Computed values

| Compound | Symmetry | Case | Functional | Remark | Result |
|---|---|---|---|---|---|
| CHCHCHC on Ru/Si-terminated CsCl-type RuSi(110) precovered with 14.4 Si atoms per square nanometre | - | 0.97 nm² cell | optB88-vdW//rev-vdW-DF2 | the same calculation in rev-vdW-DF2 missed its lab check on clean surfaces; the surface itself rearranges | formation energy (against CH4(g) and H2(g)) 4.43 eV; change in adsorption energy from the clean surface (positive if weaker) -0.68 eV |
| gaseous TiMeCl3 | - | name: trichloro(methyl)titanium | G0W0@ωB97X-D3(BJ)//ωB97X-D3(BJ) | not checked against measurements | binding energy of occupied level 7 (counted from the highest, with levels of like energy grouped) 15.0 eV; binding energy of occupied level 8 (counted from the highest, with levels of like energy grouped) 22.6 eV; binding energy of occupied level 9 (counted from the highest, with levels of like energy grouped) 24.7 eV |
| Ru | P6₃/mmc, hexagonal | (0001) cleavage through a layer of substitutional Nb on Ru sites, 3.95 Nb per nm² or 1 per 4 primitive cells of the plane, neutral cell, cut between atomic planes 2.13 Å apart | r2SCAN meta-GGA | not checked against measurements | change in the rigid work of separation per Nb atom (from the pure crystal's) -0.16 eV; peak traction (in rigid separation) 38.1 GPa; relative change in the peak traction (from the pure crystal's) -3.7 % |
| gaseous GeH2F2 | - | name: difluorogermane | binary-encounter-Bethe (BEB) theory on G0W0 levels//ωB97X-D3(BJ) | not checked against measurements | electron-impact ionization rate coefficient (Maxwellian electrons, kT = 2 eV) 2.6e-17 m³/s; electron-impact ionization rate coefficient (Maxwellian electrons, kT = 3 eV) 3.9e-16 m³/s; electron-impact ionization rate coefficient (Maxwellian electrons, kT = 5 eV) 4e-15 m³/s; electron-impact ionization rate coefficient (Maxwellian electrons, kT = 10 eV) 2.9e-14 m³/s |
| Cl-covered CoSi₂(111), Si-Co-Si trilayer terminated (0.9 Cl per nm², starting from the bare surface) | - | 1.10 nm² cell | r2SCAN+rVV10 | from a provisional projection | mean ICOHP of the intact back bonds to Co before the modification (surface Si bonded to 1 Cl of the added atoms) -2.43 eV; mean ICOHP of the intact back bonds to Co after the modification (surface Si bonded to 1 Cl of the added atoms) -2.22 eV |
| clean p(2×2)-reconstructed Si₀.₅Ge₀.₅(100) surface with asymmetric dimers | - | O atom (bonded to H and C) of intact adsorbed acetylacetone (enol), coverage 0.82 per nm² | r2SCAN ΔSCF on r2SCAN+rVV10 geometries | one random arrangement of the alloy | core-level O 1s binding energy (from the vacuum level of the adsorbate-free surface, calibrated to one measured line) 537.01 eV |
| underdense amorphous InGaZnO₄ of density 5.24 g/cm³ | - | Ga atom (neighbours O at 1.80 and 1.83 Å; H at 1.90 Å; nearest metal Zn at 2.83 Å; 1.9 Å from the defect) with the most spin in its sphere at an O vacancy holding one H (charge 0; as H on metal; the missing O was bonded to 2 Ga and 1 Zn; nearest metals Ga at 2.1 Å, Ga at 2.5 Å, Zn at 2.7 Å, Ga at 3.4 Å and In at 3.4 Å) | HSE06 on r2SCAN geometries | a learned potential made the glass; this form is never the stable one in HSE06 | net s spin on the atom (in its PAW sphere) 0.179 electrons; net p spin on the atom (in its PAW sphere) 0.124 electrons; net d spin on the atom (in its PAW sphere) 0.008 electrons |
| chlorinated α-Al2O3(0001), with 5.1 terminal Cl and 5.1 bridging OH per nm² | - | reaction O-H* + SiCl4 → O-SiCl3* + HCl (first ligand exchange), 1.37 nm² cell | r2SCAN+rVV10 | - | change in the cell's outward dipole (after the step, with any gaseous product gone, from the surface before the step) 0.00 e Å |
| ZrN(100), initially unterminated, after 4.8 N/nm² were exchanged for 2 O each | - | 0.84 nm² cell | r2SCAN+rVV10 | a rebuilt layer, which a real surface needn't reach | mean Bader charge before the modification (lifted surface Zr bonded to 3 O of the added atoms) 2.00 e; mean Bader charge after the modification (lifted surface Zr bonded to 3 O of the added atoms) 2.46 e; mean length of the intact back bonds to N before the modification (lifted surface Zr bonded to 3 O of the added atoms) 2.293 Å; mean length of the intact back bonds to N after the modification (lifted surface Zr bonded to 3 O of the added atoms) 2.109 Å |
| the reaction SiH3N(CH3)2* → N(CH3)2* + SiH3* on Sc/Si-terminated ScSi(010) (axes c < a < b) | - | - | rev-vdW-DF2 | not checked against measurements | reaction energy (each species adsorbed separately) -0.15 eV |
| amorphous Si₄₄O₆₆ cell representing SiOₓ at x = 1.5 | - | one HF molecule, at one cell's bottleneck, in a ring of 7 Si and 5 O atoms, centred 2.05 Å from the nearest atom of the undisturbed glass, closest contact H to O 1.43 Å | transition-state theory on r2SCAN+rVV10 | not checked against measurements; the glass is a bond-switching model; uncertain by an order of magnitude or more; a real film may be far more permeable | log10 of the permeability in mol/(m s Pa) (that cell's, dilute gas, 200 °C) -17.8; log10 of the permeability in mol/(m s Pa) (that cell's, dilute gas, 400 °C) -17.0; log10 of the permeability in mol/(m s Pa) (that cell's, dilute gas, 900 °C) -16.2 |
| Si | - | Cᵢ–N_Si center, net spin 0 μB at charge +1 and 1 μB at charge 0 | HSE06 hybrid DFT | the carrier changes its orbital on the way; such barriers missed their lab check, and real ones can be far lower | classical capture barrier from the configuration-coordinate curves (hole capture at charge 0) 0.07 eV; Marcus capture barrier (hole capture at charge 0) 0.07 eV |
| bare TiN (100) substrate | - | Si atom (in H2ISi; bonded to 2 H and I, and to Ti of the surface) of the adsorbed product of the step SiH2I2 → SiH2I* + I*, coverage 0.86 per nm² | r2SCAN+rVV10 | the program warned about the relaxation's electronic state; the product may have lower forms | shortest bond length Si-H 1.49 Å; longest bond length Si-H 1.55 Å; bond length Si-I 2.62 Å; bond length Si-Ti (to the surface) 2.64 Å; height above the adsorbate-free surface's top heavy atom 2.4 Å |
| amorphous HfO₂ with 6.7 OH groups/nm² | - | N atom (in a molecule with no bond to the surface; bonded to H and 2 Si; accepting an H bond from O, donating an H bond to O) of intact adsorbed SiMe3(NHSiMe3), coverage 0.84 per nm² | r2SCAN ΔSCF on r2SCAN+rVV10 geometries | its lab check passed, but had no case like this; one small patch, and a learned potential made the glass | core-level N 1s binding energy (from the vacuum level of the adsorbate-free surface, calibrated to one measured line) 402.59 eV |
| amorphous ternary oxide containing gallium and zinc in a mole ratio of 1 to 1 | - | O atom (bonded to 1 Ga and 2 Zn at 1.79 to 2.06 Å), defect-free, quenched sample 5 | r2SCAN with semicore states | such values missed their lab check; a learned potential made the glass | quadrupole coupling C_Q of ¹⁷O -4.67 MHz |
| TiN(001)/monoclinic HfO₂(010)/TiN(001) capacitor | - | N atom (bonded to 5 Ti at 2.04 to 2.09 Å; 2.7 Å from the defect's centre; 2.2 Å into the electrode from the electrode's outer plane) at Si on Ti's site (0.5 Å outside the electrode's outer plane) in a stack | LAK ΔSCF on r2SCAN geometries | atoms' shifts narrowly missed their lab check; one small model of the interface; the stack has a lower, rebuilt form | core-level N 1s binding-energy shift (relative to the same atom without the defect) -0.49 eV |
| amorphous ternary oxide containing indium and zinc in a mole ratio of 1 to 2 | - | O atom (bonded to 1 In and 3 Zn; 3.54 Å from the defect) at interstitial H (charge -1; as a hydroxyl; nearest metals In at 2.5 Å, In at 2.6 Å, In at 2.8 Å, In at 2.9 Å and In at 3.3 Å) | r2SCAN meta-GGA | not checked against measurements; a learned potential made the glass; metals trap two of the electrons, and in HSE06 such forms are almost never as stable as charge +1; includes a lasting rearrangement of the glass; without the cell's charged background, about 0.2 eV higher per unit of positive charge; with the core hole its sign may differ | initial-state O 1s binding-energy shift (relative to its element's mean in the defect-free film) 0.34 eV; initial-state O 1s binding-energy shift (relative to the same atom without the defect) 0.17 eV |
| single P adatom on monolayer MoSe₂ | - | - | r2SCAN+rVV10 | this method missed its lab check on barriers | hopping diffusion barrier in the easiest direction 0.490 eV |
| scandium diffusing through bulk rhodium | - | - | RPBE | the same calculation in r2SCAN missed its lab check | activation energy including any defect formation 3.25 eV |
| amorphous HfO₂/amorphous In₂O₃ heterostructure | - | In atom (bonded to 5 O at 2.08 to 2.31 Å and 1 S at 2.69 Å; bonded to the added S; 1.1 Å into the amorphous HfO2 from the interface) at an O vacancy with added S (charge +2; 2.6 Å into the amorphous HfO2 from the interface) in a stack | PBEsol ΔSCF on HSE06 geometries | atoms' shifts narrowly missed their lab check; one small model of the interface; includes a wider rearrangement of the stack; includes this model's interface dipole | core-level In 3d binding-energy shift (relative to the mean line inside the amorphous In2O3 without the defect) 0.10 eV; initial-state part of the In 3d shift (relative to the mean line inside the amorphous In2O3 without the defect) 0.18 eV; final-state (screening) part of the In 3d shift (relative to the mean line inside the amorphous In2O3 without the defect) -0.08 eV |
| wurtzite AlN | P63mc | Re on Al's site, net spin 2 μB at charge +2 and 1 μB at charge +1 | HSE06 hybrid DFT | such energies were too low in their lab check | vertical emission energy if radiative (electron capture at charge +2) 2.52 eV; vertical photoionization energy (electron release from charge +1) 4.00 eV; vertical emission energy if radiative (hole capture at charge +1) 1.60 eV; vertical photoionization energy (hole release from charge +2) 3.08 eV |
| a-In–Ga–Zn–O with cation ratio In:Ga:Zn = 2:1:1 | - | Ga atom (neighbours O at 1.79, 1.82 and 1.84 Å; H at 1.73 Å; nearest metal Zn at 3.15 Å; 1.73 Å from the defect) at an O vacancy holding one H (charge 0; as H on metal; the missing O was bonded to 2 In and 1 Ga; nearest metals In at 1.7 Å, Ga at 2.0 Å, In at 2.2 Å, Zn at 3.8 Å and In at 3.9 Å) | HSE06 on r2SCAN geometries | not checked against measurements; a learned potential made the glass; it may ionize in a larger cell; this method's Ga and In couplings were 30 to 70% too small in two measured radicals; the isotropic part lacks core polarization; this form is never the stable one in HSE06 | isotropic ⁶⁹Ga hyperfine coupling 167 MHz; principal ⁶⁹Ga hyperfine value (smallest in size) 148 MHz; principal ⁶⁹Ga hyperfine value (middle in size) 149 MHz; principal ⁶⁹Ga hyperfine value (largest in size) 206 MHz |
| gaseous MoO(Me-amd) | - | name: (N,N'-dimethylacetamidinato)oxomolybdenum | G0W0@ωB97X-D3(BJ)//ωB97X-D3(BJ) | not checked against measurements | binding energy of occupied level 19 (counted from the highest, with levels of like energy grouped) 16.2 eV; binding energy of occupied level 20 (counted from the highest, with levels of like energy grouped) 16.8 eV; binding energy of occupied level 21 (counted from the highest, with levels of like energy grouped) 17.8 eV; binding energy of occupied level 22 (counted from the highest, with levels of like energy grouped) 21.7 eV; binding energy of occupied level 23 (counted from the highest, with levels of like energy grouped) 23.5 eV; binding energy of occupied level 24 (counted from the highest, with levels of like energy grouped) 24.3 eV |
| a-In–Ga–Zn–O with cation ratio In:Ga:Zn = 2:1:3 | - | Zn atom (bonded to 5 O; to 4 O without the defect; 2.71 Å from the defect) at interstitial H (charge +1; as a hydroxyl; nearest metals In at 2.4 Å, Zn at 2.4 Å, Zn at 2.5 Å, Zn at 2.6 Å and Zn at 2.7 Å) | LAK on r2SCAN geometries | such values missed their lab check; a learned potential made the glass | quadrupole coupling C_Q of ⁶⁷Zn -25.8 MHz |